Computed values

compound, space group, case, theory, enthalpy of mixing [meV per atom], regular-solution coefficient of the mixing energy [eV per shared site], mass density [g/cm^3], excess volume relative to Vegard's law [%]
HgₓMg₁₋ₓS (x = 0.891), F4̄3m, random alloy, r2SCAN+rVV10, 3.5, 0.072, 7.02, -0.1